Simulation summary

| Formula | Symmetry | Case | Method | Remark | Result |
|---|---|---|---|---|---|
| YNi4Sb2 | P42/mnm, #136 | (100) surface, d_slab = 11.1 Å | TASK | - | WF 3.67 eV |
| SrV2O5 | Pmmn, #59 | - | PBEsol+DMFT | - | max. long-lived d moment (PM state) 0.996 μ_B; instantaneous d-shell moment (maximum over sites) 1.582 μ_B |
| SrBi2Al2O7 | R32, #155 | substitutional silicon impurity at the bismuth site (Si_Bi), sublattice concentration 1/8 | DFT (PBEsol) | - | net spin magnetic moment per cell 1 μ_B; maximum site-projected spin moment 0.103 μ_B |
| AuAgCu2 | Pmmm | - | rVV10 | - | density of states N(E) averaged over approximately E_F ± 0.2 eV 0.276 states/eV per atom; Fermi-surface average of v_F 10.29 10⁵ m/s |
| Ag2Al3 | P-3m1 | - | r2SCAN meta-GGA | - | atomic volume 17.7 Å^3/atom |
| HfZr3Ru4Co16 | P-43m, #215 | - | DFT (PBEsol) | - | magnetization M 1.05 μB/atom |
| TiNbFe4 | P-3m1 | (10-10) surface, 8.1 Å film | r2SCAN meta-GGA | doubtful: it includes the strain energy of another functional's geometry | surface energy γ 2.51 J m⁻² |
| HfTaSe | P4/nmm, #129 | isolated sheet, layer count 1 | r2SCAN+D3(BJ) | doubtful | density of states N(E) averaged over approximately E_F ± 0.2 eV 0.609 states/eV per atom |
| KLa2TaO6 | R3, #146 | neutral oxygen-site vacancy (V_O) (4-fold site), 30 atoms per supercell, pure elements as reference | MACE-MPA-0 (machine-learned potential) | - | defect formation enthalpy ΔH_f 5.79 eV |
| ScPtAgIn | - | (110) thin film, with a thickness of about 12 Å | DFT (PBEsol) | - | WF 4.17 eV |
| Y2NiZn7 | P-4m2, #115 | neutral nickel-on-zinc antisite (Ni_Zn) (site 1 of 5), 30 atoms per supercell, pure elements as reference | r2SCAN meta-GGA | - | defect formation enthalpy ΔH_f 0.15 eV |
| AcScTeO6 | P312 | (11-20) surface, 10.7 Å film | HSE06 hybrid DFT | - | electron affinity (EA) 3.42 eV |
| TiTa6W | Pm-3, #200 | substitutional zirconium impurity at the tungsten site (Zr_W), sublattice concentration 1/4 | HSE06 hybrid DFT | - | substitutional energy 0.58 eV |
| NaMn3O6 | C2/m, #12 | - | LDA+U | - | maximum site-projected spin moment 3.402 μ_B |
| TiNb2Mo6 | P-1, #2 | (010) surface, d_slab = 13.3 Å | HSE06 hybrid DFT | - | density of states N(E) averaged over approximately E_F ± 0.2 eV 0.615 states/eV per atom |
| SnGe2Si7 | P1, #1 | - | r2SCAN meta-GGA | - | unit cell dimension a 3.950 Å; length of lattice vector b 5.597 Å; cell parameter along the c axis 10.46 Å |
| VCrMnSi | F-43m, #216 | (110) surface, d_slab = 4.0 Å | r2SCAN meta-GGA | doubtful | average nearest-neighbor distance ⟨d_NN⟩ 2.454 Å; vertical distance between the film's topmost and bottommost nuclei 2.310 Å; shortest interatomic distance 2.433 Å |
| TiRuRhZn | F-43m, #216 | (110) surface, d_slab = 4.3 Å | HSE06 hybrid DFT | doubtful: it includes the strain energy of another functional's geometry | surface energy γ 2.23 J m⁻² |
| NaReF6 | Fm-3m, #225 | (001) surface, d_slab = 8.4 Å | DFT-LDA | - | density of states N(E) averaged over approximately E_F ± 0.2 eV 0.929 states/eV per atom; near-E_F spin polarization 100 %; maximum site-projected spin moment 1.431 μ_B |
| dicalcium cuprate | Immm, #71 | substitutional yttrium impurity at the calcium site (Y_Ca), 10% Y doping | PBEsol+U | - | density of states N(E) averaged over approximately E_F ± 0.4 eV 0.172 states/eV per atom |
| Zr3TiCo4Ni4Zn4 | I-42m | - | DFT (PBEsol) | doubtful: the cell and its end members may not have kept one structure | ΔH_mix relative to TiCoNiZn (I-4m2) and ZrCoNiZn (I-4m2) 0.517 meV atom⁻¹ |
| Pd5Ag4 | I4/mmm, #139 | (100) surface, d_slab = 8.4 Å | r2SCAN meta-GGA | - | density of states N(E) averaged over approximately E_F ± 0.2 eV 0.696 states/eV per atom |
| AgSnSb | F-43m, #216 | - | HSE06 hybrid DFT | doubtful: it includes the strain energy of another functional's geometry | enthalpy of formation 0.08 eV per atom |
| CeAgAs2 | P4/nmm, #129 | (100) surface, d_slab = 6.1 Å | r2SCAN meta-GGA | - | density of states N(E) averaged over approximately E_F ± 0.2 eV 1.610 states/eV per atom; near-E_F spin polarization 74.55 %; maximum site-projected spin moment 0.622 μ_B |